When the (100) Mg5Zn4 surface (I4/mmm) (8.7 Å thick film) is calculated with DFT (LDA), the vacuum work function is 3.50 eV.
When the (001) K2TiBr4I2 surface (C2/m) (12.5 Å thick film) is calculated with HSE12, the calculated lowest direct band-gap energy E_dir is 2.814 eV.
We ran r²SCAN+rVV10 on the N_O defect (4-fold site) in KSbP2O8 (R-3) (on 1 of 32 sublattice sites) and found that its total spin moment per cell is 1 Bohr magnetons and its maximum local spin moment is 0.567 Bohr magnetons.
We ran DFT-r2SCAN on the neutral As_In defect (site 1 of 2) in In4Ga2P3As3 (P-4m2) (vs. pure elements, 24 atoms/cell) and found that its defect formation enthalpy ΔHf is 2.18 eV.
We ran PET-OMAD-S (machine-learned potential) on the neutral Vac_Si defect (4-fold site) in Ca2Cu4ZnSi3 (P-4m2) (vs. pure elements, 30 atoms/cell) and found that its defect formation enthalpy ΔHf is 2.06 eV.
We ran DFT-PBEsol on TaMoB (Cmcm) and found that its heat of formation is -0.58 eV atom⁻¹.
We ran DFT-PBEsol on Mg2Cd4S5Te (Cm) and found that its heat of formation is -0.78 eV atom⁻¹.
When a (001) film of In6GaBi2 (about 8 Å thick (on the ordered crystal's own axes)) is calculated with DFT-HSE06, the vacuum work function is 3.64 eV.
When the (010) V2CuGa surface (P21/m) (9.4 Å thick film) is calculated with vdW-DF2, the vacuum work function is 4.34 eV.
We ran DFT-r2SCAN on the Hf_Ti defect in Ti2Pt3Ni3 (Pmmm) (on 1 of 8 sublattice sites) and found that its DOS within ~0.4 eV of EF is 0.492 states/eV per atom.
We ran DFT-r2SCAN on Ti2SiN (P63/mmc) and found that its lattice parameter along the a axis is 2.973 Å and its c is 12.78 Å.
When the Ir_Pd defect in PdF4 (palladium tetrafluoride) (I41md) (on 1 of 8 sublattice sites) is calculated with PET-OMat-S (machine-learned potential), the substitutional energy is -1.34 eV.
We ran DFT-r2SCAN on NbCr6Sn5Ge (P-6m2) and found that its DOS within ~0.4 eV of EF is 0.997 states/eV per atom.
We ran PBEsol+SOC on the Fe_Ge defect in spinel nickel germanate (on 1 of 4 sublattice sites) (remark: doubtful: the moment doesn't fit the electron count, so bands are partly filled on this k-mesh) and found that its total spin moment per cell is 15.89 Bohr magnetons, its maximum local spin moment is 1.455 Bohr magnetons and its largest single-atom μ_orb (magnitude) is 0.142 Bohr magnetons.
When Zn2Si33C35 (P1) (closely spaced impurity pair) is calculated with optPBE-vdW (remark: doubtful: it includes the strain energy of another functional's geometry), the energy of the pair relative to the two isolated defects is -0.624 eV.
When the neutral Vac_Ca defect (16-fold site) in Ca3Pt6B2Si (C2/m) (periodic cell with 36 atoms) is calculated with DFT-r2SCAN, the average outward movement of the atoms coordinating the defect site is -0.032 Å and the maximum host-atom displacement Δr_max is 0.369 Å.